{"formula": "titanium tungsten boride TiWB2", "sg": "Amm2, orthorhombic", "case": "(110) facet, 5.5 Å film", "xc": "hybrid DFT (HSE06)", "work function [eV]": 4.50}
{"formula": "titanium selenide Ti3Se4", "sg": "C2/m, monoclinic", "case": "(010) facet, 5.2 Å film", "xc": "DFT-PBEsol", "work function [eV]": 4.65}
{"formula": "intermetallic Pt3NiAl5(11-20) surface", "sg": "P3m1, trigonal", "case": "8.3 Å film", "xc": "hybrid DFT (HSE06)", "work function [eV]": 4.58}
{"formula": "Cu2MoCl6", "sg": "R3", "case": "sheet, 2 layers", "xc": "MS0", "work function [eV]": 5.96}
{"formula": "titanium vanadium carbide Ti2VC", "sg": "P63/mmc, hexagonal", "case": "(11-20) facet, 5.9 Å film", "xc": "HSEsol", "work function [eV]": 3.28}
{"formula": "calcium palladium gallium germanide Ca3PdGa3Ge2", "sg": "P-62m, hexagonal", "case": "(10-10) facet, 17.9 Å film", "xc": "DFT (r2SCAN)", "work function [eV]": 3.07}
{"formula": "CaPt2Ga2", "sg": "I4/mmm", "case": "(100) surface, 4.1 Å film", "xc": "MS-B86bl", "work function [eV]": 3.53}
{"formula": "intermetallic Ca2RhAl(11-20) surface", "sg": "R3m, rhombohedral", "case": "8.4 Å film", "xc": "MVS", "work function [eV]": 3.09}
{"formula": "hafnium niobium nickel silicide HfNbNiSi2", "sg": "C2/m, monoclinic", "case": "(010) facet, 5.7 Å film", "xc": "DFT (r2SCAN)", "work function [eV]": 4.35}
{"formula": "intermetallic Mg8Ga(001) surface", "sg": "I4/mmm, tetragonal", "case": "8.8 Å film", "xc": "hybrid DFT (HSE06)", "work function [eV]": 3.62}
{"formula": "Sc5MnCu4", "sg": "P4/mmm", "case": "(101) surface, 12.5 Å film", "xc": "DFT-PBEsol", "work function [eV]": 3.54}
{"formula": "intermetallic BaY4In5(110) surface", "sg": "P4/mmm, tetragonal", "case": "8.0 Å film", "xc": "hybrid DFT (HSE06)", "work function [eV]": 3.54}